Calculated properties

DFT (r2SCAN) run on nitrogen vacancy with an added fluorine atom near the interface of Si3N4 deposited on the polar faces of GaN, depth 3.4 Å in a-Si3N4 from interface 1 with the Ga face (0001) of GaN (remark: one site in one model; the same calculation in HSE06 missed its lab check) finished: trap energy E_T − E_V for the +2/0 transition, with respect to the GaN valence band = 1.48 eV
DFT-LDA run on Y-substituted polar orthorhombic HfO2 with Y on 12.5% of cation sites and 3.12% of the O sites vacant to compensate it, (001)-oriented film at 0% biaxial strain, single Hf28Y4O62 special quasirandom structure, lowest unconstrained polarization-switching path found for 32 formula units (remark: not checked against measurements; its saddle is one of uniform reversal) finished: ferroelectric switching energy barrier = 32.8 meV per formula unit
r2SCAN on HSE06 geometries run on monoclinic HfO2, scandium-silicon pair (Sc_{Hf}–Si_{Hf}), charge -2, spin 1/2, about C1 symmetry, nucleus: Sc with 7 O at 2.05 to 2.31 Å, part of the defect, 2.88 Å from the atom with the most spin (remark: transition-metal guests' couplings missed their lab check) finished: Fermi contact hyperfine coupling of ⁴⁵Sc = 6.60 MHz, anisotropic hyperfine constant b of ⁴⁵Sc (A∥ = a + 2b) = 0.76 MHz
DFT (r2SCAN) run on amorphous ternary oxide containing indium and gallium in a mole ratio of 1 to 5, O atom (bonded to 1 In and 2 Ga; 2.62 Å from the defect) at interstitial H (charge -1; as H on metal; nearest metals In at 1.8 Å, Ga at 2.5 Å, Ga at 2.7 Å, Ga at 2.9 Å and Ga at 3.0 Å) (remark: not checked against measurements; a learned potential made the glass; usually not the lowest form at this charge; without the cell's charged background, about 0.2 eV higher per unit of positive charge; with the core hole its sign may differ) finished: initial-state ΔBE(O 1s) vs. the O mean in the defect-free film = -0.51 eV, defect-induced initial-state shift in the O 1s binding energy of the same atom = -0.65 eV
r2SCAN ΔSCF on r2SCAN+rVV10 geometries run on bare Rh(111), surface Rh atom (bonded to 9 Rh, and to Al of the adsorbate; level with the adsorbate-free surface's top heavy atom; one of 3 alike) beside the adsorbed product of the step AlMe2* → AlMe* + Me* (earlier: AlMe3 monomer dissociates at its bond to Me), coverage 1.01 per nm² (remark: its lab check passed, but had no case like this; the product may have lower forms) finished: Rh 3d5/2 core-level binding energy relative to E_F (calibrated against one experimental peak) = 306.87 eV, E_B(Rh 3d5/2) − E_B(substrate Rh 3d5/2) = -0.35 eV, initial-state part of BE(Rh 3d5/2) − BE(substrate Rh 3d5/2) = -0.49 eV, Rh 3d5/2 final-state shift vs. the substrate line = 0.14 eV
HISS run on ZnGaInO4 (space group P2/m, #10), zinc-vacancy pair (Zn_{Ga}–Vac_{Ga}), cation-ordered structure, total magnetic moment 1 μB for q = -1 and 0 μB for q = -2 (remark: one charge is never the lowest (negative U); the spin is unsure; the pair isn't bound at some charges; such values missed their lab check) finished: E(q = -1, R_eq of q = -2) − E(q = -1, R_eq of q = -1) = 1.75 eV, Huang–Rhys factor for lattice relaxation after the charge-state change -2 → -1, evaluated in charge state -1 = 74, effective vibrational energy ħΩ of the charge -1 state along the -1/-2 configuration coordinate = 21 meV, E(q = -2, R_eq of q = -1) − E(q = -2, R_eq of q = -2) = 1.65 eV, Huang–Rhys factor for lattice relaxation after the charge-state change -1 → -2, evaluated in charge state -2 = 76, effective vibrational energy ħΩ of the charge -2 state along the -1/-2 configuration coordinate = 19 meV
r2SCAN with a full core hole run on amorphous Ga-Zn oxide (Ga:Zn = 2:1), O atom (neighbours Ga at 1.89 Å (which has 4 O), Zn at 1.91 Å (3 O), Ga at 2.03 Å (3 O); 2.69 Å from the defect) at an O vacancy (charge 0; the missing O was bonded to 2 Ga and 1 Zn; nearest metals Ga at 1.5 Å, Ga at 1.7 Å, Zn at 2.6 Å, Zn at 3.2 Å and Ga at 3.6 Å), 1 eV broadening, energy scale calibrated to ZnO's measured peak (remark: not checked against measurements; a learned potential made the glass) finished: absolute height of the 1st of 3 peaks in the oxygen K-edge absorption spectrum = 1.53 Mb, O K-edge XAS peak cross-section (peak 2 of 3) = 0.81 Mb, O K-edge XANES peak cross-section (peak 3 of 3) = 0.46 Mb
r2SCAN + defect scattering theory run on PdSi (space group Pnma), Cl at a vacancy of Si near Si on Pd's site (remark: not checked against measurements; less reliable, as a host atom has left its site) finished: Tr(Δρ_0)/(3c) (c → 0) = 47.1 μΩ cm per at.%, a-axis residual resistivity per atomic percent in the dilute limit = 36.6 μΩ cm per at.%, Δρ_0,b/c in the dilute limit = 49.8 μΩ cm per at.%, specific residual resistivity along the c axis (dilute limit) = 55.0 μΩ cm per at.%
hybrid DFT (HSE06) run on α-quartz SiO2 (space group P3_221, #154), carbon-fluorine pair (C_{Si}–F_{O}), net magnetization 1 μB (q = 0), 0 μB (q = -1), metastable geometry for q = -1 (remark: it has rearranged away from the named sites; such barriers missed their lab check, and real ones can be far lower) finished: classical electron-capture energy barrier from the crossing of the configuration-coordinate curves, initial charge 0 = 0.05 eV, Marcus activation energy for electron capture by the defect in charge state 0 = 0.05 eV
DD-r2SCAN run on alpha-Al2O3, indium substituting for aluminum, most stable geometry for each charge state (remark: not checked against measurements) finished: P_min (q = 0), lowest principal value of the elastic dipole tensor P_ij (P > 0 for expansion) = 14.4 eV, second-largest principal component of the elastic dipole tensor for charge state 0 (positive if the defect expands the lattice) = 18.7 eV, largest eigenvalue of the defect force-dipole tensor at charge 0 (positive when the defect expands the lattice) = 18.7 eV
RPBE run on ordinary bond between two As atoms in the near-interface region of Al2O3 on (001)-oriented, As-terminated GaAs, 1.5 Å into the GaAs from interface 2, the lower As-terminated (001) face of GaAs against Al2O3, total charge 0, reaction: among the atoms of As-As + H2, a step that breaks As-As, As-H, As-H, O-Al and Al-H and forms As-H, As-H and As-H (remark: one path at one site in one model; not checked against measurements) finished: reaction energy, ΔE = -0.26 eV
G0W0@ωB97X-D3(BJ)//ωB97X-D3(BJ) run on gaseous BMe2(OCH2CF3), name: dimethyl(2,2,2-trifluoroethoxy)borane finished: binding energy of occupied level 1, counted from the highest, with levels of like energy grouped = 11.2 eV, binding energy of occupied level 2, counted from the highest, with levels of like energy grouped = 12.1 eV, binding energy of occupied level 3, counted from the highest, with levels of like energy grouped = 12.9 eV, binding energy of occupied level 4, counted from the highest, with levels of like energy grouped = 13.5 eV, binding energy of occupied level 5, counted from the highest, with levels of like energy grouped = 13.9 eV, binding energy of occupied level 6, counted from the highest, with levels of like energy grouped = 14.0 eV
PBE0-D3(BJ)/SMD//B3LYP-D4 run on the aqueous cleavage of the Ti-N bond of TiF3-NHTi(OH)3 (a cluster model of the oxidised surface of a nitride of Ti) by HO2⁻ (keeping its O-O bond), 3 further explicit waters, etchant at 1 mol/L, a path on which the metal first binds the new group (remark: this method missed its lab check; the change with temperature is unreliable; the metal has fewer neighbors than in many solids, so may react far more easily than its film; the metal may hold too few waters; ωB97M-V's barriers on metals are below measured ones; forms with a further bridge, which can be much lower, were left out) finished: common logarithm of the transition-state theory (TST) rate per bond per second in 1 molar etchant at 80 °C = 8.3
r2SCAN+rVV10//rev-vdW-DF2 run on the reaction NH2N* → NHN* + H* on Ir(100) (remark: not checked against measurements) finished: energy of reaction with all species adsorbed separately = -0.75 eV
hybrid DFT (HSE06) run on tetragonal P42/nmc ZrO2 with Mg and Ta substituting 6.25% and 12.5% of the cations, respectively, relaxed lattice parameters and positions (zero stress), one Zr26Ta4Mg2O64 SQS, no configurational averaging (remark: not checked against measurements; the tetragonal cell is distorted, and is tetragonal only on average) finished: shortest cell edge in the pseudocubic setting = 5.050 Å, middle pseudocubic lattice parameter = 5.066 Å, maximum pseudocubic lattice parameter = 5.213 Å
r2SCAN+rVV10 run on (0001)-cut slab of B4 (wurtzite, P63mc) AlN with 2 cationic layers and vacuum on both sides, (2×2) surface cell of 33 Å², F⁻ added to the positive face and H⁺ to the negative face, 3 of each (remark: not checked against measurements) finished: E_surf (mean of both faces, relative to the crystal and free HF at 0 K) = -0.04 J/m^2, relative energy (bulk P63mc wurtzite plus free HF at 0 K set to zero) = -21.1 meV per cation
RPBE//rev-vdW-DF2 run on reaction MoH2Cp2* → MoH2(cyclo[CCHCHCHCH])(Cp)* + H* on Mo(110) precovered with 4.6 NH per nm², A = 1.75 nm² (remark: an adsorbate's ring lies on the surface, and has nearly left its metal; the barrier may be too high, as the path starts above the reactants' lowest state) finished: forward activation barrier from the adsorbed reactant = 1.34 eV
ωB97M-V/SMD//B3LYP-D4 run on silicon–silicon bond cleavage of SiH3–SiH3 by water in aqueous solution, modelling silicon, extra explicit H2O: 4, medium: pure water, mechanism: associative (remark: this method missed its lab check) finished: G(reactant complex) − G(separated reactants) at 25 °C = 23.3 kJ mol⁻¹, ΔG for forming the first intermediate, an adduct, from the separate reactants at 25 °C = 118.4 kJ mol⁻¹, ΔG(TS2, Si–Si cleavage) vs. separated reactants at 25 °C = 127.1 kJ mol⁻¹, ΔG of the second intermediate vs. separated reactants (bond broken, new group bound to the center, 25 °C) = 110.0 kJ mol⁻¹, Gibbs free energy of TS3 (2 H transfers) relative to the separated reactants at 25 °C = 110.7 kJ mol⁻¹, ΔG_PC relative to isolated reactants (T = 25 °C) = -54.2 kJ mol⁻¹
DD-PBE0 on HSE06 geometries run on rutile GeO2 (space group P42/mnm), As on Ge's site next to a vacancy of O, charge 0, spin 1/2, about Cs symmetry, nucleus: As with 5 O at 1.90 to 2.00 Å, part of the defect, 2.79 Å from the atom with the most spin (remark: this charge is never the stable one) finished: C_Q(⁷⁵As) = -113 MHz, integrated spin magnetization in the atom's Voronoi volume = 0.078 electrons
r2SCAN on HSE06 geometries run on Si-I, tin-cobalt pair (Sn_{Si}–Co_{i}), charge +1, spin 1, about C2v symmetry, nucleus: Co with 9 Si at 2.40 to 2.77 Å and 1 Sn at 2.85 Å, part of the defect and with the most spin (remark: not checked against measurements) finished: ⁵⁹Co nuclear quadrupole coupling constant = -13.1 MHz
hybrid DFT (HSE06) run on amorphous HfO2/amorphous In2O3 heterostructure, O atom (bonded to 2 In at 2.13 to 2.15 Å and 2 Hf at 2.18 to 2.25 Å; 2.3 Å from the defect's centre; 0.3 Å into the amorphous In2O3 from the interface) at an O vacancy (charge +2; 1.3 Å into the amorphous In2O3 from the interface) in a stack (remark: one small model of the interface; includes a wider rearrangement of the stack) finished: IAO-derived net atomic charge q(O) in the ground state = -0.80 e
optB88-vdW//rev-vdW-DF2 run on I elimination from adsorbed SiFI2 to adsorbed SiFI on Si-terminated ZrSi2(021) (lattice axes c < a < b) (remark: not checked against measurements) finished: energy of reaction with all species adsorbed separately = -0.88 eV
PBEsol on r2SCAN+rVV10 geometries run on perovskite SrTiO3/SrHfO3 (001) superlattice, 1:3 layering, zero stress, Pc, pc axes labelled a ≤ b (remark: not checked against measurements) finished: mean Born effective charge Z*_aa of Sr = 2.52 e, site-averaged b-axis Born effective charge of strontium = 2.52 e, site-averaged BEC of Sr along c = 2.54 e, mean Born effective charge Z*_aa of Ti = 5.54 e, site-averaged b-axis Born effective charge of titanium = 5.54 e, site-averaged BEC of Ti along c = 5.47 e
r2SCAN ΔSCF run on monoclinic Ga2O3, beryllium-hafnium pair (Be_{Ga}–Hf_{Ga}), charge 0, on the Ga site with 6 O at 1.94 to 2.08 Å and the Ga site with 4 O at 1.84 to 1.87 Å, atom: Hf with 6 O at 1.97 to 2.25 Å, part of the defect (remark: such values missed their lab check, which had only other elements; the frozen core may make Hf's shifts 10 to 20% too large) finished: Hf 4f BE shift referenced to the hafnium-on-gallium defect with charge +1 = -0.47 eV, initial-state term of ΔE_B(Hf 4f) (reference: Hf on the Ga site, defect charge +1) = -0.47 eV, core-hole screening contribution to the Hf 4f binding-energy shift with respect to substitutional Hf_Ga with charge +1 = 0.00 eV